Compound	Symmetry	System	Functional	Density of states N(E) averaged over approximately EF ± 0.2 eV [states/eV per atom]	E_strained − E_unstrained [meV per atom]	Direction-averaged in-plane stress σip (positive for tension) [GPa]
NbNi2	Fd-3m, no. 227	+0.8% biaxial strain in the (001) plane	GGA-PBEsol	1.683	1.350	2.455